First-principles data

Q: What does LAK on r2SCAN geometries give for a Zn atom (neighbours O at 1.92, 1.93 and 1.98 Å; nearest metal Zn at 2.72 Å; 2.02 Å from the defect) at an O vacancy (charge +1; the missing O was bonded to 4 Zn; nearest metals Zn at 1.9 Å, Zn at 1.9 Å, Zn at 2.0 Å, Zn at 2.4 Å and Zn at 3.4 Å) in amorphous In-Zn-O with In:Zn = 1:2 (remark: a learned potential made the glass; it may ionize in a larger cell; this form is never the stable one in HSE06)?
A: The spin-up minus spin-down s-electron count in the atomic PAW sphere is 0.028 electrons, the l = 1 projected spin population in the atom's PAW augmentation sphere is 0.034 electrons and the l = 2 spin population in the atom's PAW augmentation sphere is 0.007 electrons.

Task: estimate the r2SCAN result for a Zn atom (neighbours O at 1.91, 1.95, 1.97 and 2.07 Å; nearest metal Ga at 2.98 Å; 3.6 Å from the defect) at an O vacancy holding one H (charge 0; as H on metal; the missing O was bonded to 2 Ga and 1 Zn; nearest metals Zn at 1.6 Å, Ga at 1.9 Å, Ga at 2.2 Å, Zn at 3.3 Å and Zn at 3.6 Å) in amorphous Ga-Zn oxide (Ga:Zn = 2:1) (remark: a learned potential made the glass; this form is never the stable one in HSE06).
Answer: spin-up minus spin-down s-electron count in the atomic PAW sphere -0.002 electrons, l = 1 projected spin population in the atom's PAW augmentation sphere -0.002 electrons and l = 2 spin population in the atom's PAW augmentation sphere 0.003 electrons

Q: What does LAK on r2SCAN geometries give for a Zn atom (neighbours O at 1.95, 1.96 and 1.97 Å; nearest metal Zn at 2.79 Å; 2.14 Å from the defect) at an O vacancy holding one H (charge 0; as H on metal; the missing O was bonded to 1 In and 2 Zn; nearest metals Zn at 1.8 Å, In at 1.9 Å, Zn at 2.1 Å, Zn at 2.5 Å and Zn at 3.2 Å) in underdense amorphous InGaZnO4 of density 5.24 g/cm³ (remark: a learned potential made the glass; this form is never the stable one in HSE06)?
A: The spin-up minus spin-down s-electron count in the atomic PAW sphere is 0.005 electrons, the l = 1 projected spin population in the atom's PAW augmentation sphere is 0.016 electrons and the l = 2 spin population in the atom's PAW augmentation sphere is 0.013 electrons.

Task: estimate the r2SCAN result for a Ga atom (neighbours O at 1.82, 1.85, 1.90 and 1.92 Å; nearest metal Zn at 2.82 Å; 4.59 Å from the defect) at an O vacancy holding one H (charge 0; as H on metal; the missing O was bonded to 4 Zn; nearest metals Zn at 1.9 Å, Zn at 1.9 Å, Zn at 1.9 Å, Zn at 2.7 Å and Zn at 2.9 Å) in amorphous Ga-Zn-O with Ga:Zn = 1:5 (remark: a learned potential made the glass; it may ionize in a larger cell; this form is never the stable one in HSE06).
Answer: spin-up minus spin-down s-electron count in the atomic PAW sphere 0.003 electrons, l = 1 projected spin population in the atom's PAW augmentation sphere 0.002 electrons and l = 2 spin population in the atom's PAW augmentation sphere 0.001 electrons

Task: estimate the r2SCAN result for an O atom (neighbours Zn at 2.02 Å (which has 4 O), Zn at 2.11 Å (3 O), In at 2.21 Å (5 O), In at 2.29 Å (5 O); 2.33 Å from the defect) at an O vacancy (charge +1; the missing O was bonded to 1 In and 3 Zn; nearest metals Zn at 1.7 Å, Zn at 2.3 Å, Zn at 2.4 Å, In at 2.6 Å and Zn at 3.3 Å) in amorphous In-Zn-O with In:Zn = 1:5 (remark: a learned potential made the glass; this form is never the stable one in HSE06).
Answer: spin-up minus spin-down s-electron count in the atomic PAW sphere 0.009 electrons and l = 1 projected spin population in the atom's PAW augmentation sphere 0.086 electrons

Task: estimate the LAK on r2SCAN geometries result for an H atom (neighbours Zn at 1.70 Å (which has 4 O), In at 2.30 Å (4 O); nearest O at 2.31 and 2.46 Å) at interstitial H (charge 0; as H on metal; nearest metals Zn at 1.7 Å, In at 2.3 Å, Zn at 2.5 Å, Ga at 2.6 Å and Ga at 3.2 Å) in amorphous multicomponent oxide with In, Ga and Zn cations in a mole ratio of 1:3:6 (remark: a learned potential made the glass; the structure isn't a minimum in HSE06; this form is never the stable one in HSE06).
Answer: spin-up minus spin-down s-electron count in the atomic PAW sphere 0.207 electrons

Q: What does HSE06 on r2SCAN geometries give for an O atom (neighbours Ga at 1.84 Å (which has 3 O), Ga at 1.91 Å (5 O), Ga at 1.92 Å (4 O); 2.51 Å from the defect) at an O vacancy (charge +1; the missing O was bonded to 3 Ga; nearest metals Ga at 1.7 Å, Ga at 1.9 Å, Ga at 2.1 Å, Ga at 3.0 Å and Ga at 3.5 Å) in amorphous Ga2O3 (remark: a learned potential made the glass; this form is never the stable one in HSE06)?
A: The spin-up minus spin-down s-electron count in the atomic PAW sphere is 0.007 electrons and the l = 1 projected spin population in the atom's PAW augmentation sphere is 0.044 electrons.

Q: What does HSE06 on r2SCAN geometries give for an H atom (neighbours Zn at 1.64 Å (which has 3 O), Zn at 1.73 Å (3 O); nearest O at 2.76 and 2.88 Å) at an O vacancy holding one H (charge 0; as H on metal; the missing O was bonded to 1 In and 2 Zn; nearest metals Zn at 1.8 Å, Zn at 1.8 Å, In at 2.6 Å, Ga at 3.3 Å and Ga at 3.7 Å) in amorphous multicomponent oxide with In, Ga and Zn cations in a mole ratio of 1:2:1 (remark: a learned potential made the glass; this form is never the stable one in HSE06)?
A: The spin-up minus spin-down s-electron count in the atomic PAW sphere is 0.009 electrons.

Task: estimate the HSE06 on r2SCAN geometries result for a Zn atom (neighbours O at 1.87, 1.94 and 2.02 Å; nearest metal Ga at 2.63 Å; 1.96 Å from the defect) at an O vacancy (charge +1; the missing O was bonded to 2 In, 1 Ga and 1 Zn; nearest metals Ga at 1.8 Å, Zn at 2.0 Å, In at 2.5 Å, In at 3.0 Å and Ga at 3.5 Å) in amorphous multicomponent oxide with In, Ga and Zn cations in a mole ratio of 5:1:3 (remark: a learned potential made the glass; this form is never the stable one in HSE06).
Answer: spin-up minus spin-down s-electron count in the atomic PAW sphere 0.033 electrons, l = 1 projected spin population in the atom's PAW augmentation sphere 0.057 electrons and l = 2 spin population in the atom's PAW augmentation sphere 0.019 electrons

Task: estimate the LAK on r2SCAN geometries result for an O atom (neighbours Ga at 1.87 Å (which has 4 O), Zn at 1.99 Å (4 O), In at 2.09 Å (4 O), Zn at 2.28 Å (5 O); 3.78 Å from the defect) at an O vacancy holding one H (charge 0; as H on metal; the missing O was bonded to 2 In and 2 Zn; nearest metals In at 1.9 Å, Zn at 2.0 Å, Zn at 2.2 Å, In at 2.7 Å and Zn at 3.5 Å) in amorphous multicomponent oxide with In, Ga and Zn cations in a mole ratio of 1:1:2 (remark: a learned potential made the glass; this form is never the stable one in HSE06).
Answer: spin-up minus spin-down s-electron count in the atomic PAW sphere 0.004 electrons and l = 1 projected spin population in the atom's PAW augmentation sphere 0.048 electrons

Q: What does r2SCAN give for a Zn atom (neighbours O at 1.92, 1.92, 1.96 and 2.00 Å; nearest metal Zn at 2.80 Å; 2.57 Å from the defect) at an O vacancy (charge +1; the missing O was bonded to 2 In, 1 Ga and 1 Zn; nearest metals In at 1.7 Å, Ga at 1.8 Å, Zn at 2.6 Å, In at 2.6 Å and Ga at 3.7 Å) in amorphous multicomponent oxide with In, Ga and Zn cations in a mole ratio of 1:3:2 (remark: a learned potential made the glass; this form is never the stable one in HSE06)?
A: The spin-up minus spin-down s-electron count in the atomic PAW sphere is -0.002 electrons, the l = 1 projected spin population in the atom's PAW augmentation sphere is -0.002 electrons and the l = 2 spin population in the atom's PAW augmentation sphere is 0.005 electrons.

Task: estimate the HSE06 on r2SCAN geometries result for an O atom (neighbours In at 2.08 Å (which has 4 O), In at 2.12 Å (6 O), Zn at 2.24 Å (5 O), In at 2.25 Å (6 O); 2.97 Å from the defect) at an O vacancy (charge +1; the missing O was bonded to 3 In; nearest metals In at 1.8 Å, In at 2.0 Å, In at 2.2 Å, In at 3.6 Å and In at 3.6 Å) in amorphous In-Zn-O with In:Zn = 5:1 (remark: a learned potential made the glass; this form is never the stable one in HSE06).
Answer: spin-up minus spin-down s-electron count in the atomic PAW sphere 0.003 electrons and l = 1 projected spin population in the atom's PAW augmentation sphere 0.055 electrons

Task: estimate the LAK on r2SCAN geometries result for an In atom (neighbours O at 2.04, 2.08, 2.16 and 2.51 Å; nearest metal In at 3.10 Å; 1.86 Å from the defect) with the most spin in its sphere at an O vacancy (charge +1; the missing O was bonded to 3 In and 1 Ga; nearest metals In at 1.9 Å, In at 2.1 Å, Ga at 2.2 Å, In at 2.7 Å and Ga at 3.3 Å) in amorphous In-Ga-O with In:Ga = 2:1 (remark: a learned potential made the glass; this form is never the stable one in HSE06).
Answer: spin-up minus spin-down s-electron count in the atomic PAW sphere 0.118 electrons, l = 1 projected spin population in the atom's PAW augmentation sphere 0.093 electrons and l = 2 spin population in the atom's PAW augmentation sphere 0.004 electrons

Q: What does r2SCAN give for a Ga atom (neighbours O at 1.83, 1.85, 1.89 and 1.92 Å; nearest metal Zn at 2.93 Å; 4.14 Å from the defect) at an O vacancy (charge +1; the missing O was bonded to 1 Ga and 2 Zn; nearest metals Zn at 1.7 Å, Ga at 1.9 Å, Zn at 2.1 Å, Ga at 3.1 Å and Ga at 3.4 Å) in amorphous Ga-Zn-O with Ga:Zn = 1:1 (remark: a learned potential made the glass; this form is never the stable one in HSE06)?
A: The spin-up minus spin-down s-electron count in the atomic PAW sphere is 0.003 electrons, the l = 1 projected spin population in the atom's PAW augmentation sphere is 0.003 electrons and the l = 2 spin population in the atom's PAW augmentation sphere is 0.001 electrons.

Q: What does HSE06 on r2SCAN geometries give for an O atom (neighbours Ga at 1.90 Å (which has 4 O), Ga at 1.91 Å (4 O), In at 2.25 Å (4 O), Zn at 2.48 Å (5 O); 3.08 Å from the defect) at an O vacancy (charge +1; the missing O was bonded to 1 In and 1 Ga; nearest metals Ga at 1.9 Å, In at 1.9 Å, Ga at 2.7 Å, Zn at 3.0 Å and Ga at 3.6 Å) in amorphous multicomponent oxide with In, Ga and Zn cations in a mole ratio of 1:4:1 (remark: a learned potential made the glass; this form is never the stable one in HSE06)?
A: The spin-up minus spin-down s-electron count in the atomic PAW sphere is 0.008 electrons and the l = 1 projected spin population in the atom's PAW augmentation sphere is 0.066 electrons.

Q: What does HSE06 on r2SCAN geometries give for a Ga atom (neighbours O at 1.82, 1.83, 1.87 and 1.90 Å; nearest metal Zn at 3.03 Å; 4.18 Å from the defect) at interstitial H (charge 0; as H on metal; nearest metals Zn at 1.7 Å, Ga at 1.9 Å, Ga at 2.7 Å, Zn at 2.9 Å and Ga at 2.9 Å) in amorphous Ga-Zn-O with Ga:Zn = 1:2 (remark: a learned potential made the glass; the structure isn't a minimum in HSE06; this form is never the stable one in HSE06)?
A: The spin-up minus spin-down s-electron count in the atomic PAW sphere is 0.001 electrons, the l = 1 projected spin population in the atom's PAW augmentation sphere is 0.004 electrons and the l = 2 spin population in the atom's PAW augmentation sphere is 0.002 electrons.